transition-state theory on r²SCAN+rVV10 predicts that the reaction CH3Cl(g) → CH3* + Cl* (dissociative adsorption; CH3 goes to the C atom and Cl to the Si atom) at an atom of a step's edge and a top atom bonded to it (bare Si and bare C) on otherwise H-passivated 4H-SiC(000-1) surface with bilayer-high steps (2.62 nm² cell) (remark: this method missed its lab check on barriers) has a log10 of the reaction rate per free site in s⁻¹ from the gas at 1 Torr and 1100 °C of 2.7, a log10 of the reaction rate per free site in s⁻¹ from the gas at 1 Torr and 1350 °C of 3.0, a log10 of the reaction rate per free site in s⁻¹ from the gas at 1 Torr and 1600 °C of 3.2, a log10 of the rate constant in s⁻¹ from the adsorbed state at 1100 °C of 11.0, a log10 of the rate constant in s⁻¹ from the adsorbed state at 1350 °C of 11.5 and a log10 of the rate constant in s⁻¹ from the adsorbed state at 1600 °C of 11.8.

r²SCAN on r²SCAN+rVV10 geometries gives a surface O atom (bonded to H and Si, and to In of the adsorbate; donating an H bond to O; level with the adsorbate-free surface's top heavy atom) beside intact adsorbed InEt3 on α-cristobalite SiO2(101) with 4.9 single silanols per nm² (coverage 0.61 per nm²) a ground-state Bader charge of O of -1.49 e and a final-state Bader charge of O, including the core-hole charge of -0.93 e.

r²SCAN predicts that an O atom (bonded to 2 In, 1 Ga and 1 Zn; 3.91 Å from the defect) at an O vacancy (charge +2; the missing O was bonded to 1 In and 3 Zn; nearest metals Zn at 2.2 Å, In at 2.3 Å, Zn at 2.5 Å, Zn at 2.5 Å and Zn at 3.4 Å) in amorphous phase of In-Ga-Zn-O with 3:1:2 cation stoichiometry (remark: such values missed their lab check; a learned potential made the glass) has a ¹⁷O quadrupolar coupling constant C_Q of 2.66 MHz and an asymmetry ηQ of the quadrupole coupling tensor of 0.10.

r²SCAN+rVV10 gives an unsaturated bond on a Si atom bonded to three C atoms, close to the interface of SiO2 on the polar faces of 4H-SiC, model 2 (0.7 Å into the 4H-SiC from interface 1, the Si face, (0001), of 4H-SiC against SiO2, total charge 0, reaction: Si• + H2 → Si-H + H) (remark: one path at one site in one model; the end is hardly a minimum; the same calculation in HSE06 missed its lab check) a FS energy referenced to the separated reactants, neutral dangling bond and gas-phase H2 of 0.94 eV.